Computed values

As measured, SrTiO3 (Pm-3m) has a band gap of 3.2 eV (298 K). Within r2SCAN meta-GGA, orthorhombic SrTiO3 [Amm2] (remark: doubtful) is found to have a theoretical band-gap energy of 2.27 eV.

Within PET-OMAD-S (machine-learned potential), hexagonal NbMoB4 [P6/mmm] (superlattice, 1/1 stacking) is found to have a GH of 176.1 GPa, a VRH-averaged elastic modulus E of 433.2 GPa, an elastic tensor component C11 of 530.5 GPa, an elastic tensor component C12 of 106.4 GPa, an elastic tensor component C13 of 190.0 GPa and an elastic tensor component C33 of 377.9 GPa.

Ga2AlBP3Sb [P3m1] (2 + 2 superlattice) was studied in revTPSS, where its N(E) within ~0.4 eV of EF equals 0.167 states/eV per atom.

tetragonal Hf2Zr2MnFe3 [P4/mmm] (superlattice, 4/4 stacking) was studied in HISS (remark: doubtful: the cell isn't fully relaxed), where its theoretical band-gap energy equals 0.00 eV.

orthorhombic ZrTiPt2Si4 [Amm2] (superlattice, 1/1 stacking) was studied in r2SCAN+SOC, where its cell volume per atom equals 15.9 Å^3/atom.

Within MACE-MPA-0 (machine-learned potential), monoclinic Y4PTeSe2 [P2/m] is found to have an E_form of -1.67 eV atom⁻¹.

monoclinic Hg2Mg4S2Te3Se [Cm] was studied in HSE06 hybrid DFT, where its cell volume per atom equals 29.3 Å^3/atom.

Within AM05, hexagonal MoP [P-6m2] is found to have a N(E) within ~0.4 eV of EF of 0.411 states/eV per atom.

In experiments on MnSe2 (cubic, Pa-3), the ordered moment is 5 μB (for Mn, 4.2 K). Within r2SCAN+rVV10, 1T-MnSe2 [P-3m1] is found to have a N(E) within ~0.4 eV of EF of 0.288 states/eV per atom, a near-EF spin polarization of 74.06 % and a max. atomic spin moment ms of 3.440 μB.

orthorhombic Sr2CdSi [Amm2] was studied in r2SCAN-L, where its N(E) within ~0.4 eV of EF equals 0.726 states/eV per atom.

Within HSE06 hybrid DFT, orthorhombic Mg3ZnSe2Te2 [Pmm2] is found to have a theoretical band-gap energy of 2.48 eV.

Within DFT (PBEsol), trigonal V4C2SnGe [P-3m1] (superlattice, 2/2 stacking) is found to have a bulk modulus K of 182 GPa.